DFT results

In0.1875Al0.8125As0.1875P0.8125/AlAs0.25P0.75 grown on AlAs0.25P0.75(110) was studied in HSE06 + spin-orbit coupling, where its E_c(AlAs0.25P0.75) - E_c(In0.1875Al0.8125As0.1875P0.8125) equals -0.014 eV, its E_v(In0.1875Al0.8125As0.1875P0.8125) - E_v(AlAs0.25P0.75) equals 0.148 eV, its theoretical band gap of In0.1875Al0.8125As0.1875P0.8125 equals 1.983 eV and its theoretical band gap of AlAs0.25P0.75 equals 2.117 eV.
Within r2SCAN+rVV10 with HSE06 band edges, the F-43m ZrCoBi(100)/Fm-3m sodium fluoride (100) heterointerface is found to have an E_v(ZrCoBi) - E_v(NaF) of 5.05 eV and an E_c(ZrCoBi) - E_c(NaF) of -2.49 eV.
the largely disordered CuHf/a-HfO2 interface, with 4.5 interfacial O atoms per nm² was studied in DFT (r2SCAN) (remark: a learned potential made the glass; this method failed its lab check), where its Φ_m,eff equals 3.520 eV.
a Ti2Cu3 contact to silicon(110) was studied in DFT (r2SCAN), where its interface energy equals -0.14 J m-2.
Within a dielectric-dependent hybrid + spin-orbit coupling, BaSn0.75Ti0.25O3/Ba0.5Pb0.5SnO3 grown on KTa0.75Nb0.25O3(001) (remark: this method failed a lab check: barrier for electrons) is found to have an E_c(Ba0.5Pb0.5SnO3) - E_c(BaSn0.75Ti0.25O3) of -0.957 eV.
Within DFT (r2SCAN), a-Si0.7Hf0.3O1.71N0.19 in contact with silicon (remark: a learned potential made the glass; this method failed its lab check) is found to have a density of the insulating layer of 3.913 g/cm³ and a high-frequency dielectric constant of the insulator of 2.648.
a scandium dihydride contact to zinc sulfide (001) was studied in DFT (r2SCAN), where its interface energy equals -0.83 J m-2.
the R-3m RbDyO2(0001)/Pn-3m SiC2N4(110) heterointerface was studied in r2SCAN+rVV10 with HSE06 band edges (remark: 4f levels left out), where its E_v(RbDyO2) - E_v(SiC2N4) equals 1.65 eV and its E_c(RbDyO2) - E_c(SiC2N4) equals 1.13 eV.
Within r2SCAN+rVV10, a R-3m bismuth(01-12)/Pm-3m Ti3AlN(100) junction is found to have an interfacial work of separation of 1.70 J m-2, a minimum distance across the interface d_min of 2.93 Å and an interfacial contact potential of -0.13 eV.
a WIr3 contact to InGaAs2(110) was studied in r2SCAN with HSE06 band edges (remark: this method failed its lab check), where its electron injection barrier equals -0.35 eV and its hole injection barrier equals 0.87 eV.
a film of Pm-3m NbRh3(110) on P-3m1 GST(0001) was studied in r2SCAN+rVV10 with HSE06 band edges (remark: this method failed a lab check: a barrier's change between two metals on one substrate), where its electron injection barrier equals 0.50 eV and its hole injection barrier equals -0.17 eV.
a film of P6_3/mmc palladium monotelluride (10-10) on Ia-3 scandium oxide (110) was studied in r2SCAN+rVV10 with HSE06 band edges (remark: this method failed a lab check: a barrier's change between two metals on one substrate), where its electron injection barrier equals 3.13 eV and its hole injection barrier equals 2.56 eV.
a titanium disilicide contact to H-terminated diamond(111) was studied in r2SCAN with HSE06 band edges (remark: this method failed its lab check), where its electron injection barrier equals 4.82 eV and its hole injection barrier equals 0.48 eV.
P-62m TaN(10-10) on C2/c CaAl4O7(100) was studied in r2SCAN+rVV10 (remark: this method failed a lab check: work of separation), where its interfacial work of separation equals 1.74 J m-2.
Within r2SCAN+rVV10, molybdenum(110)/B-terminated scandium diboride (11−21) is found to have an interfacial work of separation of 5.13 J m-2, a min(W_sep, 2γ_metal) of 5.13 J m-2, a wetting angle θ of 58 ° and a vertical distance across the interface of 1.48 Å.
Within r2SCAN+rVV10, Tl(0001) on B-ended NbB2(0001) (aluminium diboride structure) is found to have an interfacial work of separation of 1.47 J m-2, a min(W_sep, 2γ_metal) of 0.94 J m-2, a wetting angle θ of 0 ° and a vertical distance across the interface of 2.56 Å.
Within r2SCAN with HSE06 band edges, the crystalline TaWC2/a-HfO2 interface (remark: a learned potential made the glass; doubtful) is found to have a hole injection barrier of 3.887 eV.
Bi substituting for Si at the Ti5Si3(10-11)/Si(001) interface (impurity sheet density 1.69×10¹⁴ cm⁻²) was studied in DFT (r2SCAN) (remark: another sort of site lies lower; the contact is strongly strained; a lone dopant may differ; an idealized interface; this method failed its lab check), where its energy at the Ti site in bulk Ti5Si3 relative to the main interface site equals 1.03 eV and its energy at the Si site in bulk Ti5Si3 relative to the main interface site equals 1.34 eV.
As in place of Si at the interface of C49-TiSi2(131) on Si(111) (1.3×10¹⁴ per cm²) was studied in DFT (r2SCAN) (remark: the reference site may not be converged; an idealized interface; this method failed its lab check), where its interfacial segregation energy (Si bulk reference) equals -1.20 eV, its energy change on moving the dopant from bulk C49-TiSi2 to the interface equals -1.28 eV and its energy of the impurity in bulk C49-TiSi2 with respect to bulk silicon equals 0.08 eV.
the P-4m2 InGaP2(112) [zincblende (110)]/P-4m2 CdZnTe2(100) [zincblende (110)] heterointerface was studied in r2SCAN+rVV10 with HSE06 band edges, where its E_v(InGaP2) - E_v(CdZnTe2) equals -0.13 eV and its E_c(InGaP2) - E_c(CdZnTe2) equals 0.12 eV.
Within a dielectric-dependent hybrid + spin-orbit coupling, BiScO3/KNb0.75Sb0.25O3 on BiScO3(001) (remark: this method failed a lab check: barrier for electrons) is found to have an E_c(KNb0.75Sb0.25O3) - E_c(BiScO3) of -0.838 eV.
Cr(110) on LiTaO3(10−10) (lithium niobate structure) was studied in r2SCAN+rVV10, where its vertical distance across the interface equals 1.53 Å.
Within DFT (r2SCAN), the crystalline Zr3MoN4/a-HfSiO4 interface, with 7 interfacial O atoms per nm² (remark: a learned potential made the glass; this method failed its lab check) is found to have a Φ_m,eff of 4.785 eV.
Within r2SCAN+rVV10, a Pm-3m TmTl(100)/Fd-3m zinc aluminate (100) junction (remark: this method failed a lab check: work of separation) is found to have an interfacial work of separation of 4.52 J m-2.
Within r2SCAN+rVV10 with HSE06 band edges, the I4mm BST50(100) [perovskite (110)]/Pnma yttrium scandate (100) heterointerface is found to have an E_v(BaSrTi2O6) - E_v(YScO3) of 0.23 eV and an E_c(BaSrTi2O6) - E_c(YScO3) of -2.77 eV.
Within r2SCAN+rVV10 with HSE06 band edges, the F-43m boron nitride (100)/P4/nmm thulium oxyiodide (001) heterointerface (remark: 4f levels left out) is found to have an E_v(BN) - E_v(TmOI) of -3.51 eV and an E_c(BN) - E_c(TmOI) of -1.73 eV.
Within r2SCAN+rVV10 with HSE06 band edges, a film of P6_422 tantalum disilicide (10-10) on P-3m1 Ce2N2Se(01-11) (remark: this method failed a lab check: a barrier's change between two metals on one substrate) is found to have an electron injection barrier of 0.58 eV and a hole injection barrier of 1.30 eV.
Within r2SCAN with HSE06 band edges, a ScIr2 contact to 4H-SiC(000-1) (remark: this method failed its lab check) is found to have an electron injection barrier of 1.15 eV and a hole injection barrier of 1.98 eV.
a diplatinum silicide contact to O-terminated diamond(001) was studied in DFT (r2SCAN), where its interface energy equals -1.58 J m-2.
Within r2SCAN+rVV10, a P6_3/mmc lanthanum(0001)/P-3m1 magnesium bromide (0001) junction (remark: this method failed a lab check: work of separation) is found to have an interfacial work of separation of 0.26 J m-2.
the I-42d magnesium germanium arsenide (110)/I-42d zinc germanium arsenide (110) heterointerface was studied in hybrid DFT (HSE06) (remark: not checked against measurements), where its E_v(MgGeAs2) - E_v(ZnGeAs2) equals -0.35 eV and its E_c(MgGeAs2) - E_c(ZnGeAs2) equals 0.13 eV.
a P-3m1 praseodymium(III) oxide (0001)/P6_3mc zinc sulfide (0001)A [4H polytype] junction was studied in r2SCAN+rVV10, where its interfacial work of separation equals 0.97 J m-2, its minimum distance across the interface d_min equals 2.01 Å and its interfacial dipole equals -1.56 eV.